DFT results

PBEsol on HSE06 geometries gives the (B_{Al} + H_{i}) complex in wurtzite aluminum nitride (P63mc, No. 186) (charge 0, spin 1/2, about Cs symmetry, nucleus: Al with 4 N at 1.87 to 1.93 Å, 3.1 Å from the atom with the most spin, mean of 2 alike) (remark: this charge is never the stable one) a quadrupole coupling eQVzz/h of ²⁷Al of 2.94 MHz and a net spin on the atom (in its Voronoi cell) of 0.012 electrons.

hybrid DFT (HSE06) gives the (Hf_{Al} + N_{O}) complex in theta-alumina (charge -1, spin 1/2, on the Al site with 6 O at a mean 1.93 Å and the O site with 4 Al at a mean 1.93 Å, about Cs symmetry, nucleus: Al with 4 O at 1.75 to 1.80 Å, 2.98 Å from the atom with the most spin, mean of 2 alike) a quadrupole coupling eQVzz/h of ²⁷Al of -5.55 MHz, a field-gradient asymmetry η of 0.84, a net spin on the atom (in its Voronoi cell) of 0.117 electrons, a net s spin on the atom (in its PAW sphere) of 0.004 electrons, a net p spin on the atom (in its PAW sphere) of 0.014 electrons and a net d spin on the atom (in its PAW sphere) of 0.013 electrons.

r2SCAN on HSE06 geometries gives the (Al_{Ti} + F_{O}) complex in rutile (titanium dioxide) (charge +1, spin 1/2, about C1 symmetry, nucleus: Al with 5 O at 1.85 to 1.94 Å and 1 F at 1.92 Å, part of the defect, 1.94 Å from the atom with the most spin) (remark: the sign means little, as η is near 1) a quadrupole coupling eQVzz/h of ²⁷Al of 3.56 MHz.

DD-PBE0 on HSE06 geometries predicts that the (Al_{Zr} + Ti_{Hf}) complex in ordered Hf0.5Zr0.5O2 (Pc, No. 7) (polar orthorhombic phase, Hf and Zr in alternate (001) planes, charge -2, spin 1/2, about C1 symmetry, nucleus: Al with 6 O at 1.91 to 2.12 Å, part of the defect, 4.11 Å from the atom with the most spin) has a quadrupole coupling eQVzz/h of ²⁷Al of -4.27 MHz and a net spin on the atom (in its Voronoi cell) of 0.000 electrons.